Formula	Space group	Functional	Remark	Result
Rh(111) on ZrO2(100) (polar orthorhombic hafnia structure)	-	r²SCAN+rVV10	-	interfacial separation 1.69 Å
tetragonal WSi2(001)/orthorhombic Cu2HgSiSe4(010)	-	r²SCAN+rVV10	this method failed a lab check: work of separation	work of separation per unit area 1.10 J/m2
Pt(111) bonded to Sr-terminated SrZrO3(010)	-	r²SCAN+rVV10	-	interfacial separation 2.40 Å
tetragonal AgAlTe2(101)/orthorhombic Sb2S3(100)	-	r²SCAN+rVV10	-	work of separation per unit area 0.179 J/m2; smallest cross-interface atomic separation 2.62 Å; interfacial dipole energy 0.351 eV
vertical MoSeTe/Mo0.25W0.75S2 heterostructure of monolayers	-	r²SCAN+rVV10	-	adhesion energy 17.6 meV Å⁻²; interlayer spacing 3.65 Å; interface dipole potential step -0.0870 eV
amorphous Al0.5La0.5O1.29N0.14/GaN stack	-	r²SCAN with hybrid band edges	a learned potential made the glass	VBM of GaN relative to Al0.5La0.5O1.29N0.14 -0.148 eV
orthorhombic BiNbO4(010)/monoclinic YTaO4(001)	-	r²SCAN+rVV10	-	work of separation per unit area 0.424 J/m2; smallest cross-interface atomic separation 2.69 Å; interfacial dipole energy -0.309 eV
cubic Ca3SnO(110)/cubic InAs(110)	-	r²SCAN+rVV10	-	work of separation per unit area 0.989 J/m2; smallest cross-interface atomic separation 2.82 Å; interfacial dipole energy -1.91 eV
R3m MoS2(0001) on Pnnm RuAs2(001)	-	r²SCAN+rVV10 with HSE06 band edges	-	VBM of MoS2 relative to RuAs2 -0.162 eV; CBM of MoS2 relative to RuAs2 0.251 eV
L10 TiGa	-	r2SCAN	-	net spin moment 0.00 μB per atom
orthorhombic SiS2(010)/orthorhombic BiInO3(100)	-	r²SCAN+rVV10	-	work of separation per unit area 0.273 J/m2; smallest cross-interface atomic separation 2.97 Å; interfacial dipole energy -0.338 eV
interface of Si with SiGe (Ge content 93.75%) (substrate: Si0.5Ge0.5(001))	-	HSE06 + spin-orbit coupling	-	CBM of Si0.0625Ge0.9375 relative to Si 0.670 eV; VBM of Si relative to Si0.0625Ge0.9375 -0.721 eV; calculated bandgap of Si 0.793 eV; calculated bandgap of Si0.0625Ge0.9375 0.741 eV
intermetallic HfZr	No. 51	r2SCAN	-	volume 22.9 A^3/atom
rhombohedral RbDyO2(10-14)/cubic ZnTe(110)	-	r²SCAN+rVV10	-	work of separation per unit area 0.467 J/m2; smallest cross-interface atomic separation 1.89 Å; interfacial dipole energy -1.86 eV
orthorhombic ZnSb(100)/orthorhombic Sb2S3(101)	-	r²SCAN+rVV10	-	work of separation per unit area 0.219 J/m2; smallest cross-interface atomic separation 2.40 Å; interfacial dipole energy 0.178 eV
BiOCl on MgPSe3	-	r²SCAN+rVV10 with HSE06 band edges	-	CBM of BiOCl relative to MgPSe3 -1.14 eV
hexagonal YCu5(10-10)/cubic TaN(100), lattice match 2	-	r²SCAN+rVV10	-	work of separation per unit area 2.52 J/m2; smallest cross-interface atomic separation 2.09 Å; Φ(YCu5) − Φ(TaN) 0.428 eV
tetragonal SnO(001)/cubic ZnTe(100)	-	r²SCAN+rVV10	-	work of separation per unit area 0.250 J/m2; smallest cross-interface atomic separation 2.82 Å; interfacial dipole energy -0.961 eV
I41/a HfGeO4(001) on P63mc AlN(10-10)	-	r²SCAN+rVV10	-	work of separation per unit area 1.64 J/m2; smallest cross-interface atomic separation 1.77 Å; interfacial dipole energy 0.197 eV
orthorhombic Pd3Te2(110)/rhombohedral Y2C(10-14)	-	r²SCAN+rVV10	-	work of separation per unit area 2.86 J/m2; smallest cross-interface atomic separation 2.15 Å; Φ(Pd3Te2) − Φ(Y2C) 2.10 eV
R-3m HgIn(11-20) on Im-3m W(110)	-	r²SCAN+rVV10	-	work of separation per unit area 2.74 J/m2; smallest cross-interface atomic separation 2.86 Å; Φ(HgIn) − Φ(W) -0.831 eV
Rh on AlAs(001)	-	r²SCAN with HSE06 band edges	this method failed a lab check: a barrier's change between two contacts on one III–V crystal; this method failed a lab check: a barrier's change between two nitrides or other such compounds on Si or Ge	n-SBH 1.11 eV; p-SBH 0.883 eV
interface between GdSi and InGaAs2(001)	-	r2SCAN	-	interface energy E_int -0.166 J/m2
I-42d MgGeAs2(001) on P63/mmc MoTe2(0001), fit 2	-	r²SCAN+rVV10	-	work of separation per unit area 0.296 J/m2; smallest cross-interface atomic separation 3.03 Å; interfacial dipole energy 0.144 eV